Simulation summary

DFT (PBEsol) gives a slab model of the (100) surface of AuAg4In (slab thickness of about 13 Å, indexed in the ordered cell, Ag atoms nearest the surface replaced with Ni) a calculated band-gap energy of 0.0 eV. DFT (r2SCAN) gives the (001) surface of KAuCl4 (potassium chloroaurate) (space group P21/c, #14) (slab thickness = 12.0 Å) a conduction band minimum below the vacuum level of 5.0 eV. PET-OMAD-S (machine-learned potential) predicts that Ba2NiSbO6 (space group Fm-3m, #225) has a Voigt–Reuss–Hill shear modulus of 82.07 GPa, a VRH Young's modulus of 206.7 GPa, a c11 of 231.9 GPa, a c12 of 98.96 GPa, a c44 of 94.50 GPa and a Hill-averaged Poisson ratio of 0.260. HSE12 gives a (100) film of Hf2In5 (about 10 Å thick) an average DOS within approximately ±0.2 eV of the Fermi level of 0.499 states/eV per atom. DFT (r2SCAN) gives the (100) surface of TiVGe (space group P4/nmm) (10.6 Å film) a calculated band-gap energy of 0.0 eV. DFT (r2SCAN) predicts that Nb3VN4 (space group P3m1, #156) has a cell length a of 3.139 Å, a c-axis lattice parameter of 11.69 Å, a crystallographic density Dx of 6.421 g/cm3, a mean nearest-neighbour distance of 1.938 Å and a minimum interatomic distance of 1.849 Å. DFT (PBEsol) gives BaCoSi (space group P4/nmm) an average DOS within approximately ±0.4 eV of the Fermi level of 0.726 states/eV per atom and a maximum site-projected spin moment of 0.000 Bohr magnetons. hybrid DFT (HSE06) predicts that a neutral native Ga interstitial (Ga_i) in Ba3Ru4Ga4 (space group I-42m, #121) (33-atom supercell) has a calculated energy separation between the highest filled and lowest empty states of 0.000 eV. PBEsol+D3(BJ) predicts that GaAl2AsSb2(100) surface (space group I-4m2, #119) (slab thickness = 10.6 Å) has a conduction band minimum below the vacuum level of 4.3 eV. PET-OMat-S (machine-learned potential) predicts that Sc4Pd2Al (space group R-3m, #166) has a c44 of 34.59 GPa, a Hill-averaged Poisson ratio of 0.372, a speed of sound (longitudinal, polycrystalline) of 4.738 km/s, an aggregate shear-wave velocity VS of 2.139 km/s and a θD from elastic constants of 263.0 K. OFR2 predicts that a Pb atom occupying a W lattice site (Pb_W) in W2B (tungsten hemiboride) (space group I4/mcm, #140) (6.25% Pb doping) has an average DOS within approximately ±0.4 eV of the Fermi level of 0.503 states/eV per atom. DFT (PBEsol) gives CaZnO2(10-10) surface (space group P3121, #152) (slab thickness = 15.7 Å) a calculated band-gap energy of 2.2 eV.